Calculated properties

formula	system	functional	remark	defect formation energy [eV]
Te3Zr	neutral tellurium vacancy (VTe) (next to 4 Zr) in a sheet, 32-atom cell, Te-rich	r2SCAN+SOC	doubtful: it includes the strain energy of another functional's geometry	1.83